{"compound": "BuPO3H2 adsorbed on dried amorphous SiO2, with strained, exposed Si and 1.4 free OH per nm²", "system": "0.69 intact molecules per nm²", "method": "rev-vdW-DF2//r²SCAN+rVV10", "remark": "the same calculation in r2SCAN+rVV10 missed its lab check; one small patch, and a learned potential made the glass; the surface is metastable, as it has a lower form; at best metastable, as a reacted form is lower in r2SCAN+rVV10", "adsorption energy, negative when adsorption is favourable [eV]": -2.26}
{"compound": "HCN adsorbed on the Si-terminated TaSi2(10-12) surface", "method": "RPBE//rev-vdW-DF2", "remark": "the same calculation in rev-vdW-DF2 missed its lab check", "surface binding energy of the adsorbate, E_b (negative if bound) [eV]": -1.25, "formation energy referenced to gas-phase CH4, NH3 and H2 [eV]": 1.95}
{"compound": "Rb + Pb system (two neutral atoms in free space)", "system": "ΔE = E_pair − ΣE_atom, lowest electronic state identified", "method": "scalar-relativistic PBE0", "remark": "not checked against measurements", "potential energy of interaction with the atoms 0.8 Å apart [eV]": 703.9, "potential energy of interaction with the atoms 0.9 Å apart [eV]": 437.2, "potential energy of interaction with the atoms 1 Å apart [eV]": 278.8}
{"compound": "bare Mo(110)", "system": "MoCl5 adsorbed on a full inhibitor layer of trichloro(propyl)silane (bound by Si(nPr)Cl3 → SiC3H7* + 3 Cl*; 2.0 per nm²), 1.54 nm² cell", "method": "transition-state theory on optB88-vdW//r²SCAN+rVV10", "remark": "not checked against measurements; the inhibitors move aside, over an unknown barrier; with estimated vibrations", "Arrhenius activation energy for molecular desorption (400 °C) [eV]": 1.71, "log10[k_des,mol (s⁻¹)] at 250 °C": 1.5, "log10[k_des,mol (s⁻¹)] at 400 °C": 5.2, "log10[k_des,mol (s⁻¹)] at 550 °C": 7.5}
{"compound": "an isolated pair of neutral H and Sr atoms", "system": "lowest electronic state found, relative to the separate atoms", "method": "scalar-relativistic r²SCAN", "remark": "not checked against measurements", "potential energy of interaction with the atoms 0.05 Å apart [eV]": 7320.3, "potential energy of interaction with the atoms 0.07 Å apart [eV]": 4588.4, "potential energy of interaction with the atoms 0.1 Å apart [eV]": 2695.5, "potential energy of interaction with the atoms 0.125 Å apart [eV]": 1879.3, "potential energy of interaction with the atoms 0.15 Å apart [eV]": 1367.5, "potential energy of interaction with the atoms 0.2 Å apart [eV]": 790.3}
{"compound": "wurtzite-type GaN with calcium substituted on 16.7% and titanium on 16.7% of the cation sites", "system": "(0001) film, +2% biaxial strain, one Ga32Ca8Ti8N48 SQS", "method": "r²SCAN+rVV10", "effective coordination number (ECN) of N": 3.5, "average first-shell bond length of N [Å]": 1.976}
{"compound": "amorphous In-Ga-Zn oxide (In:Ga:Zn = 1:2:1)", "system": "O atom (bonded to 1 In, 1 Ga and 2 Zn; 3.45 Å from the defect) at interstitial H (charge -1; as H on metal; nearest metals Ga at 1.7 Å, Zn at 1.7 Å, Ga at 2.5 Å, Zn at 2.7 Å and Ga at 3.0 Å)", "method": "LAK on r²SCAN geometries", "remark": "such values missed their lab check; a learned potential made the glass; usually not the lowest form at this charge; includes a lasting rearrangement of the glass", "¹⁷O C_Q [MHz]": -3.96}
{"compound": "ordered Ge0.25Si0.75", "space_group": "P-4m2, No. 115", "system": "lithium substituting for germanium, ordered alloy", "method": "DD-RSH-CAM", "remark": "this method missed its lab check on levels", "zero-phonon energy for hole capture at a centre of charge -1 [eV]": 0.47}
{"compound": "a-In–Ga–Zn–O with cation ratio In:Ga:Zn = 1:3:2", "system": "Zn atom (neighbours O at 1.88, 2.02 and 2.27 Å; H at 1.57 Å; nearest metal Zn at 3.11 Å; 1.57 Å from the defect) at an O vacancy holding two H (charge 0; as two H on metals; the missing O was bonded to 1 Ga and 3 Zn; nearest metals Ga at 1.8 Å, Zn at 2.0 Å, Zn at 2.2 Å, Zn at 2.2 Å and Ga at 3.0 Å)", "method": "r2SCAN", "remark": "such values missed their lab check; a learned potential made the glass; the sign means little, as η is near 1", "QCC C_Q for Zn-67 [MHz]": 38.1, "quadrupolar asymmetry parameter η_Q": 0.90}
{"compound": "gas-phase reaction RuCpEt(CO)2 + HF → RuEtF(CO)2 + CpH", "method": "PBE0-D3(BJ)", "absolute value of the TS imaginary frequency [cm^-1]": 826, "d(F-H) of the breaking bond in the transition state [Å]": 1.212, "d(Ru-C) of the breaking bond in the transition state [Å]": 3.174, "d(C-H) of the forming bond in the transition state [Å]": 1.328, "d(Ru-F) of the forming bond in the transition state [Å]": 2.090}
{"compound": "gas-phase reaction LaCl3(NH2Me) → LaCl3 + MeNH2", "method": "ωB97M-V//PBE0-D3(BJ)", "remark": "not checked against measurements", "BDE at 298 K [kJ/mol]": 128.0, "free energy change ΔG for the reaction at 298 K, 1 bar [kJ/mol]": 83, "free energy change ΔG for the reaction at 500 K, 1 bar [kJ/mol]": 50, "free energy change ΔG for the reaction at 700 K, 1 bar [kJ/mol]": 17}
{"compound": "gas-phase ion-pair formation e⁻ + ReO3(OMe) → ReO3⁻ + OCH3⁺ (rearranged) + e⁻", "method": "B2GP-PLYP-D3(BJ)//ωB97X-D3(BJ)", "remark": "not checked against measurements", "thermochemical onset at 0 K [eV]": 8.18}
{"compound": "the reaction SiFI2* → SiFI* + I* on Si-terminated C54-TiSi2(111)", "method": "harmonic transition-state theory on r²SCAN+rVV10//rev-vdW-DF2", "remark": "the same calculation in rev-vdW-DF2 missed its lab check on barriers", "log10 of the rate constant of the forward reaction in s⁻¹ at 200 °C": 11.5, "log10 of the rate constant of the forward reaction in s⁻¹ at 300 °C": 11.6, "log10 of the rate constant of the forward reaction in s⁻¹ at 400 °C": 11.7, "log10 of the reverse reaction rate per site in s⁻¹ at unit coverages and 300 °C": 10.0}
{"compound": "chlorinated monoclinic HfO2(-111), with 9.2 Cl per nm²", "system": "reaction Hf(acac)2* + Cl* + Hacac(g) → Hf(acac)3* + HCl(g) at a top Hf atom (originally bonded to 4 O and 3 Cl), 1.31 nm² cell", "method": "rev-vdW-DF2//r²SCAN+rVV10", "remark": "not checked against measurements; a state may be metastable; crowded by its periodic images; includes the strain of a crowded layer; may include a rearrangement of the surface", "ΔE_uptake of the ligand [eV]": 0.02}
{"compound": "transition state for N diffusion into Ru(0001)", "system": "N areal density 1.7 nm⁻², path endpoints: lowest-energy subsurface sites ≤ 2.15 Å and 2.15–4.3 Å deep", "method": "rev-vdW-DF2", "lower of the two N vibrational frequencies perpendicular to the path (host atoms fixed) [cm^-1]": 779, "frequency ν of the stiffer of the two N vibrations perpendicular to the diffusion path, host held fixed [cm^-1]": 781}
{"compound": "perovskite phase of BaTiO3", "system": "(110)-oriented film under 0% biaxial strain, space group R3m, pseudocubic setting with a ≤ b", "method": "r²SCAN+rVV10", "remark": "not checked against measurements; the cell is polar, so this may be a frozen ferroelectric's response", "ionic polarization calculated from formal charges [μC/cm²]": 23.6}